Calculated properties

Q: What does DFT-r2SCAN give for Mn4Co11Ge5 [I4/m, tetragonal]?
A: The E_form is -0.24 eV atom⁻¹.

Q: What does DFT-r2SCAN give for Gd-211 (BaGd2CuO5)?
A: The net magnetic moment μ is 0.00 Bohr magnetons per atom.

Task: estimate the DFT-r2SCAN result for HfNb2B4 [Immm, orthorhombic].
Answer: theoretical band gap Eg 0.00 eV

Task: estimate the the study of doping limits (r2SCAN, against HSE06's band edges) result for chalcopyrite MgSiP2.
Answer: depth of the n-type pinning level below the bottom of the conduction band -0.44 eV, p-type doping limit relative to the valence band maximum 0.29 eV and higher of the two doping limits, each measured into the gap from its band edge 0.29 eV

Task: estimate the DFT-r2SCAN result for a (20-1)-oriented surface of Er2Mo2C3 [C2/m, monoclinic].
Answer: surface energy 2.21 J m-2

Q: What does DFT-HSE06 give for NaLa3GeMo3O16 [P-4, tetragonal]?
A: The E_form is -2.58 eV atom⁻¹.

Task: estimate the DFT-HSE06 result for Cr15Ta16PoO88 [R3m, rhombohedral].
Answer: theoretical band gap Eg 2.68 eV

Q: What does r2SCAN+rVV10 give for CuGeAsTe [Pca2_1, orthorhombic]?
A: The average volume per atom is 24.0 Å³ per atom.

Task: estimate the DFT-r2SCAN result for a (101)-oriented surface of YMnIr [Imma, orthorhombic].
Answer: surface energy 1.70 J m-2

Q: What does HSE06 with spin-orbit coupling give for Zn2InPN4 [Pmn2_1, orthorhombic]?
A: The theoretical band gap Eg is 2.86 eV.

Task: estimate the DFT-r2SCAN result for Sc5SnS4 [C2/m, monoclinic].
Answer: bulk modulus K 90 GPa

Q: What does r2SCAN+rVV10 give for Zr5As2Te4 [C2/m] (remark: the magnetic order is undecided)?
A: The net magnetic moment μ is 0.04 Bohr magnetons per atom.

Q: What does DFT-r2SCAN give for Co4Pt5 [I4/mmm, tetragonal]?
A: The bulk modulus K is 242 GPa.

Q: What does HSE06, as a correction to r2SCAN+rVV10 give for a (110)-oriented surface of Zn4TeS3 [P-43m, cubic]?
A: The IP (HSE06) is 6.24 eV and the depth of the HSE06 conduction band edge below the vacuum level at the most stable surface is 3.92 eV.

Q: What does DFT-r2SCAN give for NbNi [R-3m]?
A: The density is 8.98 g/cm3, the ΔE vs. competing phases is 11 meV atom⁻¹, the E_coh per atom is 5.75 eV atom⁻¹ and the DOS at EF is 0.88 per eV per atom.

Q: What does r2SCAN+rVV10 give for the (10-14) surface of ZrTaC2 [R-3m]?
A: The surface energy is 1.97 J m-2.

Task: estimate the DFT-r2SCAN result for FeZn [P4/mmm].
Answer: density 8.04 g/cm3, ΔE vs. competing phases 9 meV atom⁻¹, E_coh per atom 3.07 eV atom⁻¹ and DOS at EF 0.40 per eV per atom

Task: estimate the DFT-r2SCAN result for LiTi2Ir3 [P4/mmm] (remark: the magnetic order is undecided).
Answer: net magnetic moment μ 0.01 Bohr magnetons per atom

Q: What does DFT-r2SCAN give for Mg5NbRh6 [Cmmm, orthorhombic]?
A: The E_form is -0.59 eV atom⁻¹.

Q: What does DFT-r2SCAN give for a (10-11)-oriented surface of 9R-BaMnO3 (remark: on (10−11), with the saddle 0.85 eV below the gas)?
A: The r2SCAN activation energy for H2O dissociation from the gas phase is 0.00 eV.

Task: estimate the DFT-r2SCAN result for a (-111)-oriented surface of MnPd15Se32 [P-1, triclinic].
Answer: surface energy 0.56 J m-2

Q: What does r2SCAN+rVV10 give for CdInSbTe [Pmn21]?
A: The density is 5.70 g/cm3, the ΔE vs. competing phases is 16 meV atom⁻¹ and the E_coh per atom is 2.65 eV atom⁻¹.

Q: What does DFT-r2SCAN give for Ca2ZnGe2 [C2/m, monoclinic]?
A: The modulus of elasticity in shear is 41 GPa and the modulus of elasticity is 99 GPa.

Q: What does DFT-r2SCAN give for Mg3TaIr4 [P4/mmm]?
A: The bulk modulus K is 193 GPa.

Q: What does r2SCAN, against HSE06's band edges give for Se(i) in Cd2Ge2AsP3 [C2, monoclinic]?
A: The defect donor level below the conduction band edge is 1.27 eV and the trap depth of the deepest defect level, relative to the nearest band edge is 0.07 eV.

Q: What does DFT-r2SCAN give for Cu8Ti15WO40 [P1, triclinic] (remark: the magnetic order is undecided)?
A: The largest site-resolved magnetic moment is 0.57 Bohr magnetons, the saturation magnetization is 0.10 T, the magnitude of the spin polarization at the Fermi level is 100 % and the energy advantage of parallel spin alignment over the best alternative arrangement is 0.0 meV per magnetic atom.

Q: What does DFT-r2SCAN give for N(i) in Fe2P-type Pd2Ge?
A: The binding energy Eb of one inserted N atom is -2.72 eV, the relaxation volume Ω_rel of an interstitial nitrogen atom is 9.4 Å3 and the change in total magnetization of the cell upon insertion of one N atom is 0.00 Bohr magnetons.

Task: estimate the DFT-HSE06 result for SnGe3O8 [Immm, orthorhombic].
Answer: theoretical smallest direct gap 3.37 eV, density 6.45 g/cm3 and ΔE vs. competing phases 42 meV atom⁻¹

Task: estimate the HSE06 with spin-orbit coupling where it matters, at 300 K result for In2GeSe [I-42d, tetragonal].
Answer: valence-band DOS effective mass md* from HSE06 1.01 m_e

Q: What does r2SCAN+rVV10 give for La4Mg3In [R-3m, rhombohedral]?
A: The E_form is -0.26 eV atom⁻¹.

Q: What does r2SCAN+rVV10 give for Au7Zn [Fm-3m, cubic]?
A: The average volume per atom is 16.9 Å³ per atom.

Q: What does HSEsol give for Ag16Be8HfSi7Te32 [I-4, tetragonal]?
A: The average volume per atom is 27.4 Å³ per atom.